We ran HSE06 on substitutional Ag on the Dy site in C-type Dy2O3 (on the 8a site with 6 O neighbours at a mean 2.28 Å) and found that its FWHM at room temperature of the luminescence from electron capture by a centre of charge -1 is 0.70 eV.

When a missing O atom adjacent to substitutional Al on the Hf site in monoclinic HfO2 (on the O site with 3 Hf neighbours at a mean 2.08 Å, net spin 0 μB at charge +1 and 1 μB at charge 0) is calculated with HSE06 + one-dimensional multiphonon theory (remark: from an extrapolated curve; near or past the s-wave limit, so it only shows fast capture; such values missed their lab check badly, and real capture can be far faster), the direct nonradiative multiphonon electron capture cross section at room temperature, initial charge state +1 is 3.9e-14 cm², the direct nonradiative multiphonon electron capture cross section at T = 150 K, initial charge state +1 is 6.9e-14 cm², the direct nonradiative multiphonon electron capture cross section at T = 450 K, initial charge state +1 is 2.7e-14 cm², the electron trapping coefficient at room temperature via direct multiphonon emission, trap charge state +1 prior to capture is 3.6e-07 cm³/s and the activation energy of the electron capture cross-section near 300 K, charge state +1 is -0.02 eV.

We ran HSE06 on substitutional Cr on the Ti site in anatase TiO2 (charge 0, spin 1, about C2v symmetry, nucleus: O with 1 Cr at 1.89 Å and 2 Ti at 1.95 to 1.99 Å, 1.89 Å from the atom with the most spin, mean of 2 alike) and found that its p-orbital spin population in the atom's PAW sphere is -0.016 electrons.

When Bi on Al's site in luzonite Ga3AlAs4 (P-43m) (an ordered alloy, with the pure elements as reservoirs) is calculated with r²SCAN with HSE06 band edges (remark: not checked against measurements), the defect formation energy with E_F halfway between the VBM and CBM is 2.94 eV and the thermodynamically stable charge state at E_F = E_VBM + E_g/2 is 1 e.